Calculated properties

O-deficient site (V_O) with added H close to the a-HfO2/a-SiO2 interface, within non-crystalline HfO2, 2.7 Å from interface no. 1 | r2SCAN (remark: one site in one model; a metastable level in HSE06; the glass itself may hold the carrier; the passivant doesn't stay bonded at the defect; the same calculation in HSE06 missed its lab check) | (+2/+1) charge transition level above the a-HfO2 VBM 0.68 eV